{"formula": "Fe4Ir", "sg": "I4/m", "xc": "r2SCAN", "volume [Å³ per atom]": 12.4}
{"formula": "MnO (manganese(II) oxide)", "sg": "P63/m", "xc": "r2SCAN+U", "shear modulus [GPa]": 14, "Young's modulus [GPa]": 41, "expt.": "MnO (Fm-3m): Young's modulus = 176 GPa (polycrystal, 298 K); MnO (rock salt, Fm-3m): shear modulus = 68.9 GPa (single crystal, 303 K, Hill average from single-crystal constants, resonance)"}
{"formula": "CuLa2NiO5 (001) surface", "sg": "P2/c", "xc": "r2SCAN+U", "surface energy [J/m²]": 0.94}
{"formula": "Mn3Pd", "sg": "Pm-3n", "case": "(100) surface", "xc": "r2SCAN", "surface energy [J/m²]": 1.63}
{"formula": "NO3ThV", "sg": "C2/m", "xc": "HSE06", "calculated band gap [eV]": 3.72}
{"formula": "K3O2Pd", "sg": "Pnma", "xc": "r2SCAN", "largest atomic moment [μB]": 0.45, "magnetisation [T]": 0.00, "lead of parallel spins over the best other order [meV per magnetic atom]": -43}
{"formula": "MnF2 (manganese(II) fluoride)", "sg": "Fd-3m", "xc": "HSE06", "calculated band gap [eV]": 5.26, "expt.": "MnF2 (rutile, P42/mnm): band gap = 9.0 eV"}
{"formula": "Cu2HfO5", "sg": "P1", "xc": "r2SCAN", "net moment [μB per atom]": 0.00}